[r2SCAN] Sc3CoIn (P63/mmc): density of states within about 0.2 eV of the Fermi energy = 0.878 states/eV per atom
[r2SCAN] NbW2Re4 (I4mm): density of states within about 0.2 eV of the Fermi energy = 0.764 states/eV per atom